Computed values

Mg2Pb5S4Se3 in R3m was studied in HSEsol, where its theoretical largest spacing between adjacent energy levels near the Fermi level equals 0.730 eV and its theoretical HOMO-LUMO gap equals 0.730 eV. Within HSE12, Ga substituting for Ge in Li2BaGeO4 in I-42m (25% Ga) is found to have a theoretical largest spacing between adjacent energy levels near the Fermi level of 5.000 eV, a theoretical HOMO-LUMO gap of 0.000 eV, a total spin moment per cell of 1 Bohr magnetons and a maximum local spin moment of 0.212 Bohr magnetons. Within HISS, a neutral Se monovacancy (VSe) (site 3 of 7) in ordered In0.25Ga0.75Se0.875S0.125 in P3m1 (simulation box of 48 atoms) is found to have a theoretical largest spacing between adjacent energy levels near the Fermi level of 1.152 eV and a theoretical HOMO-LUMO gap of 1.152 eV. An Y substitutional on Sr (YSr) in SrSc2TiO6 in Pmn2_1 (1 in every 4 substituted) was studied in GW (G0W0 from r2SCAN), where its theoretical largest spacing between adjacent energy levels near the Fermi level equals 3.272 eV and its theoretical HOMO-LUMO gap equals 1.827 eV. In substituting for Ti in Rb2TiBr6 in Fm-3m (1 in 4) was studied in r2SCAN (remark: doubtful: the moment doesn't fit the electron count, so bands are partly filled on this k-mesh), where its theoretical largest spacing between adjacent energy levels near the Fermi level equals 1.713 eV and its theoretical HOMO-LUMO gap equals 0.000 eV. Within HSE06, Bi3AsS3 in P2_1/m is found to have a theoretical largest spacing between adjacent energy levels near the Fermi level of 0.855 eV and a theoretical HOMO-LUMO gap of 0.855 eV. Within r2SCAN, PdNiF6 in R-3 is found to have a theoretical largest spacing between adjacent energy levels near the Fermi level of 1.430 eV and a theoretical HOMO-LUMO gap of 1.430 eV. ordered Mg0.25Hg0.75Se0.5Te0.5 in Cmm2 was studied in evGW0@r2SCAN, where its theoretical largest spacing between adjacent energy levels near the Fermi level equals 0.452 eV and its theoretical HOMO-LUMO gap equals 0.452 eV. Within r2SCAN+D3(BJ), an Y substitutional on Ta (YTa) in β-TaNO in P2_1/c (1 in every 8 substituted) is found to have a theoretical largest spacing between adjacent energy levels near the Fermi level of 1.893 eV and a theoretical HOMO-LUMO gap of 1.893 eV. In experiments on undoped TaNO (P21/c), the band gap is 2.5 eV. Within HSE06, a neutral native Ag interstitial (Ag(i)) in RbAgO2 in Pmmm (simulation box of 32 atoms) is found to have a theoretical largest spacing between adjacent energy levels near the Fermi level of 1.275 eV, a theoretical HOMO-LUMO gap of 0.000 eV, a total spin moment per cell of 0.994 Bohr magnetons and a maximum local spin moment of 0.105 Bohr magnetons. Within N12, ordered Sc0.625Al0.375N in P2/m is found to have a theoretical largest spacing between adjacent energy levels near the Fermi level of 0.264 eV and a theoretical HOMO-LUMO gap of 0.264 eV. A neutral O monovacancy (VO) in ordered Mg0.5Zn0.5O in I-42d (+0.75% biaxial strain in the (001) plane, 32-atom supercell) was studied in DD-RSH-CAM, where its theoretical largest spacing between adjacent energy levels near the Fermi level equals 3.624 eV and its theoretical HOMO-LUMO gap equals 3.624 eV. As measured, Mg0.5Zn0.5O (alloy) has a band gap of 4.5 eV (film, metastable solid solution).